{"formula": "low-density amorphous InGaZnO4 (5.53 g/cm³)", "case": "O atom (bonded to 3 In and 1 Zn at 2.04 to 2.28 Å), defect-free, quenched sample 4", "xc": "r2SCAN with semicore states", "remark": "such values missed their lab check; a learned potential made the glass", "electric quadrupole coupling constant C_Q of the O-17 nucleus [MHz]": 3.49}
{"formula": "Ga2O3 (amorphous)", "case": "O atom (bonded to 3 Ga; 3.56 Å from the defect) (the lower in coupling of 2 such) at an O vacancy holding two H (charge 0; as two H on metals; the missing O was bonded to 3 Ga; nearest metals Ga at 1.8 Å, Ga at 1.8 Å, Ga at 2.5 Å, Ga at 3.1 Å and Ga at 3.5 Å)", "xc": "r²SCAN", "remark": "such values missed their lab check; a learned potential made the glass", "electric quadrupole coupling constant C_Q of the O-17 nucleus [MHz]": 4.39, "asymmetry ηQ of the quadrupole coupling tensor": 0.49}
{"formula": "a-In–Ga–Zn–O with cation ratio In:Ga:Zn = 1:1:4", "case": "O atom (bonded to 4 Zn; 2.90 Å from the defect) at an O vacancy holding one H (charge -1; as H on metal; the missing O was bonded to 4 Zn; nearest metals Zn at 1.9 Å, Zn at 2.1 Å, Zn at 2.1 Å, Zn at 2.8 Å and Zn at 3.0 Å)", "xc": "HSE06 on r2SCAN geometries", "remark": "such values missed their lab check; a learned potential made the glass; it may ionize in a larger cell; metals trap two of the electrons, and in HSE06 such forms are almost never as stable as charge +1", "electric quadrupole coupling constant C_Q of the O-17 nucleus [MHz]": 0.61}
{"formula": "amorphous In-Ga-Zn oxide (In:Ga:Zn = 2:1:1)", "case": "O atom (bonded to 1 In and 2 Ga at 1.83 to 2.07 Å), defect-free, quenched sample 6", "xc": "LAK on r2SCAN geometries", "remark": "such values missed their lab check; a learned potential made the glass", "electric quadrupole coupling constant C_Q of the O-17 nucleus [MHz]": 4.97}
{"formula": "a-In–Ga–Zn–O with cation ratio In:Ga:Zn = 1:1:2", "case": "O atom (bonded to 1 In and 3 Zn; 3.07 Å from the defect) at an O vacancy (charge 0; the missing O was bonded to 1 In and 2 Ga; nearest metals Ga at 1.5 Å, Ga at 1.6 Å, In at 2.3 Å, Zn at 3.1 Å and Ga at 3.4 Å)", "xc": "HSE06 on r2SCAN geometries", "remark": "such values missed their lab check; a learned potential made the glass", "electric quadrupole coupling constant C_Q of the O-17 nucleus [MHz]": -2.21}
{"formula": "a-GaZnO (Ga:Zn = 5:1)", "case": "O atom (bonded to 3 Ga; 3.54 Å from the defect) at interstitial H (charge -1; as a hydroxyl; nearest metals Zn at 2.4 Å, Ga at 2.4 Å, Ga at 2.9 Å, Ga at 3.1 Å and Ga at 3.6 Å)", "xc": "LAK on r2SCAN geometries", "remark": "such values missed their lab check; a learned potential made the glass; metals trap two of the electrons, and in HSE06 such forms are almost never as stable as charge +1; includes a lasting rearrangement of the glass", "electric quadrupole coupling constant C_Q of the O-17 nucleus [MHz]": 5.49}
{"formula": "a-In–Ga–Zn–O with cation ratio In:Ga:Zn = 10:1:1", "case": "O atom (bonded to 2 In and 1 Zn; 3.10 Å from the defect) at interstitial H (charge -1; as a hydroxyl; nearest metals Zn at 2.5 Å, In at 2.6 Å, In at 2.6 Å, In at 3.0 Å and In at 3.3 Å)", "xc": "LAK on r2SCAN geometries", "remark": "such values missed their lab check; a learned potential made the glass; it may ionize in a larger cell; metals trap two of the electrons, and in HSE06 such forms are almost never as stable as charge +1", "electric quadrupole coupling constant C_Q of the O-17 nucleus [MHz]": 4.36}
{"formula": "a-In–Ga–Zn–O with cation ratio In:Ga:Zn = 1:3:2", "case": "O atom (bonded to 1 In, 1 Ga and 1 Zn; to 1 In, 1 Ga and 2 Zn without the defect; 3.18 Å from the defect) at an O vacancy (charge 0; the missing O was bonded to 2 In and 1 Ga; nearest metals Ga at 1.6 Å, In at 1.7 Å, In at 2.2 Å, Zn at 2.7 Å and Ga at 2.7 Å)", "xc": "r²SCAN", "remark": "such values missed their lab check; a learned potential made the glass", "electric quadrupole coupling constant C_Q of the O-17 nucleus [MHz]": 4.63, "asymmetry ηQ of the quadrupole coupling tensor": 0.63}
{"formula": "a-In–Ga–Zn–O with cation ratio In:Ga:Zn = 3:1:1", "case": "O atom (bonded to 3 In and 1 Ga; 3.17 Å from the defect) at an O vacancy holding one H (charge +1; as H on metal; the missing O was bonded to 2 In and 1 Zn; nearest metals In at 1.8 Å, Zn at 1.9 Å, In at 2.1 Å, In at 3.3 Å and Zn at 3.4 Å)", "xc": "r²SCAN", "remark": "such values missed their lab check; a learned potential made the glass; includes a lasting rearrangement of the glass; the sign means little, as η is near 1", "electric quadrupole coupling constant C_Q of the O-17 nucleus [MHz]": -0.83, "asymmetry ηQ of the quadrupole coupling tensor": 1}
{"formula": "a-In–Ga–Zn–O with cation ratio In:Ga:Zn = 2:1:3", "case": "O atom (bonded to 1 In, 1 Ga and 2 Zn; to 1 Ga and 2 Zn without the defect; 3.41 Å from the defect) at interstitial H (charge +1; as a hydroxyl; nearest metals Zn at 2.3 Å, Zn at 2.4 Å, Ga at 2.5 Å, In at 2.9 Å and In at 2.9 Å)", "xc": "r²SCAN", "remark": "such values missed their lab check; a learned potential made the glass", "electric quadrupole coupling constant C_Q of the O-17 nucleus [MHz]": -2.68, "asymmetry ηQ of the quadrupole coupling tensor": 0.04}
{"formula": "a-In–Ga–Zn–O with cation ratio In:Ga:Zn = 1:2:1", "case": "O atom (bonded to 1 In, 2 Ga and 1 Zn; to 1 In and 2 Ga without the defect; 3.95 Å from the defect) at an O vacancy holding one H (charge +1; as H on metal; the missing O was bonded to 1 In, 1 Ga and 1 Zn; nearest metals Ga at 1.7 Å, Zn at 1.9 Å, In at 2.9 Å, Zn at 3.5 Å and Ga at 3.5 Å)", "xc": "HSE06 on r2SCAN geometries", "remark": "such values missed their lab check; a learned potential made the glass; includes a lasting rearrangement of the glass", "electric quadrupole coupling constant C_Q of the O-17 nucleus [MHz]": 4.40}
{"formula": "a-InZnO (In:Zn = 1:2)", "case": "O atom (bonded to 1 In and 2 Zn; 3.12 Å from the defect) at interstitial H (charge +1; as a hydroxyl; nearest metals Zn at 2.4 Å, Zn at 2.6 Å, Zn at 2.6 Å, Zn at 2.6 Å and Zn at 2.7 Å)", "xc": "HSE06 on r2SCAN geometries", "remark": "such values missed their lab check; a learned potential made the glass; the structure isn't a minimum in HSE06", "electric quadrupole coupling constant C_Q of the O-17 nucleus [MHz]": 4.58}
{"formula": "a-InZnO (In:Zn = 1:1)", "case": "O atom (bonded to 4 Zn at 1.93 to 2.04 Å), defect-free, quenched sample 3", "xc": "r²SCAN", "remark": "such values missed their lab check; a learned potential made the glass", "electric quadrupole coupling constant C_Q of the O-17 nucleus [MHz]": 2.43, "asymmetry ηQ of the quadrupole coupling tensor": 0.27}
{"formula": "a-In–Ga–Zn–O with cation ratio In:Ga:Zn = 5:1:3", "case": "O atom (bonded to 1 In, 1 Ga and 2 Zn; 2.59 Å from the defect) at an O vacancy holding one H (charge -1; as H on metal; the missing O was bonded to 1 Ga and 2 Zn; nearest metals In at 1.6 Å, In at 1.8 Å, Zn at 1.9 Å, Zn at 3.5 Å and In at 3.6 Å)", "xc": "r²SCAN", "remark": "such values missed their lab check; a learned potential made the glass; it may ionize in a larger cell; metals trap two of the electrons, and in HSE06 such forms are almost never as stable as charge +1", "electric quadrupole coupling constant C_Q of the O-17 nucleus [MHz]": -2.02, "asymmetry ηQ of the quadrupole coupling tensor": 0.57}
{"formula": "a-In–Ga–Zn–O with cation ratio In:Ga:Zn = 4:2:3", "case": "O atom (bonded to 2 In, 1 Ga and 1 Zn at 1.90 to 2.30 Å), defect-free, quenched sample 5", "xc": "r2SCAN with semicore states", "remark": "such values missed their lab check; a learned potential made the glass", "electric quadrupole coupling constant C_Q of the O-17 nucleus [MHz]": -2.35}
{"formula": "a-GaZnO (Ga:Zn = 1:5)", "case": "O atom (bonded to 4 Zn at 1.89 to 2.19 Å), defect-free, quenched sample 1", "xc": "LAK on r2SCAN geometries", "remark": "such values missed their lab check; a learned potential made the glass", "electric quadrupole coupling constant C_Q of the O-17 nucleus [MHz]": -3.15}
{"formula": "a-InGaO (In:Ga = 1:5)", "case": "O atom (bonded to 3 Ga; 3.36 Å from the defect) at interstitial H (charge -1; as H on metal; nearest metals Ga at 1.7 Å, In at 2.0 Å, Ga at 3.1 Å, Ga at 3.2 Å and Ga at 3.2 Å)", "xc": "r²SCAN", "remark": "such values missed their lab check; a learned potential made the glass; usually not the lowest form at this charge; includes a lasting rearrangement of the glass", "electric quadrupole coupling constant C_Q of the O-17 nucleus [MHz]": 4.57, "asymmetry ηQ of the quadrupole coupling tensor": 0.16}
{"formula": "a-InGaO (In:Ga = 1:2)", "case": "O atom (bonded to 3 Ga; 3.86 Å from the defect) (the higher in coupling of 2 such) at interstitial H (charge -1; as H on metal; nearest metals Ga at 1.5 Å, In at 3.0 Å, In at 3.0 Å, Ga at 3.1 Å and Ga at 3.2 Å)", "xc": "r²SCAN", "remark": "such values missed their lab check; a learned potential made the glass; usually not the lowest form at this charge", "electric quadrupole coupling constant C_Q of the O-17 nucleus [MHz]": 4.07, "asymmetry ηQ of the quadrupole coupling tensor": 0.76}
{"formula": "a-GaZnO (Ga:Zn = 1:2)", "case": "O atom (bonded to 2 Ga and 2 Zn; to 1 Ga and 2 Zn without the defect; 2.84 Å from the defect) at interstitial H (charge -1; as H on metal; nearest metals Ga at 1.5 Å, Zn at 2.2 Å, Zn at 2.3 Å, Zn at 2.9 Å and Zn at 3.4 Å)", "xc": "r²SCAN", "remark": "such values missed their lab check; a learned potential made the glass; usually not the lowest form at this charge", "electric quadrupole coupling constant C_Q of the O-17 nucleus [MHz]": 3.03, "asymmetry ηQ of the quadrupole coupling tensor": 0.15}
{"formula": "a-In–Ga–Zn–O with cation ratio In:Ga:Zn = 5:1:6", "case": "O atom (neighbours Zn at 1.89 Å (which has 4 O), Zn at 1.91 Å (4 O), Zn at 2.07 Å (3 O), In at 2.21 Å (7 O); 2.88 Å from the defect) at an O vacancy (charge 0; the missing O was bonded to 1 In and 3 Zn; nearest metals In at 1.5 Å, Zn at 1.5 Å, Zn at 2.4 Å, Zn at 2.9 Å and In at 3.5 Å)", "xc": "LAK on r2SCAN geometries", "remark": "such values missed their lab check; a learned potential made the glass; it may ionize in a larger cell; the sign means little, as η is near 1", "electric quadrupole coupling constant C_Q of the O-17 nucleus [MHz]": 2.45, "asymmetry ηQ of the quadrupole coupling tensor": 0.88}
{"formula": "a-In–Ga–Zn–O with cation ratio In:Ga:Zn = 3:1:2", "case": "O atom (bonded to 2 In and 1 Ga at 1.83 to 2.11 Å), defect-free, quenched sample 5", "xc": "r²SCAN", "remark": "such values missed their lab check; a learned potential made the glass", "electric quadrupole coupling constant C_Q of the O-17 nucleus [MHz]": 4.62, "asymmetry ηQ of the quadrupole coupling tensor": 0.37}
{"formula": "a-In–Ga–Zn–O with cation ratio In:Ga:Zn = 2:2:1", "case": "O atom (bonded to 1 In and 2 Ga at 1.85 to 2.15 Å), defect-free, quenched sample 5", "xc": "HSE06 on r2SCAN geometries", "remark": "such values missed their lab check; a learned potential made the glass", "electric quadrupole coupling constant C_Q of the O-17 nucleus [MHz]": 5.65}
{"formula": "amorphous In-Ga-Zn oxide (In:Ga:Zn = 1:3:6)", "case": "O atom (bonded to 1 Ga and 3 Zn; 2.61 Å from the defect) at an O vacancy holding one H (charge -1; as H on metal; the missing O was bonded to 2 Ga and 1 Zn; nearest metals Ga at 1.8 Å, Zn at 2.0 Å, Ga at 2.4 Å, Zn at 2.5 Å and Zn at 3.1 Å)", "xc": "r²SCAN", "remark": "such values missed their lab check; a learned potential made the glass; it may ionize in a larger cell; metals trap two of the electrons, and in HSE06 such forms are almost never as stable as charge +1", "electric quadrupole coupling constant C_Q of the O-17 nucleus [MHz]": 1.95, "asymmetry ηQ of the quadrupole coupling tensor": 0.68}
{"formula": "a-In–Ga–Zn–O with cation ratio In:Ga:Zn = 4:1:1", "case": "O atom (bonded to 4 In; 2.56 Å from the defect) at interstitial H (charge -1; as H on metal; nearest metals In at 1.8 Å, In at 1.9 Å, Zn at 3.1 Å, In at 3.3 Å and Ga at 3.3 Å)", "xc": "HSE06 on r2SCAN geometries", "remark": "such values missed their lab check; a learned potential made the glass; usually not the lowest form at this charge", "electric quadrupole coupling constant C_Q of the O-17 nucleus [MHz]": -2.65}